Calculations on Fe₃AlSiGe (P4/nmm) with TASK yield an electronic DOS in a window of about ±0.4 eV centered on the Fermi energy of 0.571 states/eV per atom. With LAK, we obtain for Mg₁₂Zn₂In₃Ga intermetallic (P6̄) an electronic DOS in a window of about ±0.4 eV centered on the Fermi energy of 0.356 states/eV per atom. With HSE06 hybrid DFT, we obtain for Ag2CuAu9 (C2/m) an electronic DOS in a window of about ±0.4 eV centered on the Fermi energy of 0.226 states/eV per atom. With DFT-LDA, we obtain for AgPSe (Pnma) (+0.8% biaxial strain in the (001) plane) an electronic DOS in a window of about ±0.4 eV centered on the Fermi energy of 0.158 states/eV per atom. Calculations on the magnesium iron arsenide MgFe₆As₄ (P6̄m2) with r2SCAN meta-GGA yield an electronic DOS in a window of about ±0.4 eV centered on the Fermi energy of 0.764 states/eV per atom, a spin polarisation near the Fermi level of -45.48 % and a maximum site-projected spin moment of 2.374 μ_B. Calculations on Ba2TiO3H (Immm) with BEEF-vdW yield an electronic DOS in a window of about ±0.4 eV centered on the Fermi energy of 0.381 states/eV per atom. With rev-vdW-DF2, we obtain for the tungsten vanadium boride W₄VB₆ (Cmmm) (on the lattice of Ta4VB6) an electronic DOS in a window of about ±0.4 eV centered on the Fermi energy of 0.450 states/eV per atom. Calculations on the hafnium zirconium vanadium nitride Hf₃Zr₂VN₆ (P3m1) with rSCAN yield an electronic DOS in a window of about ±0.4 eV centered on the Fermi energy of 0.407 states/eV per atom.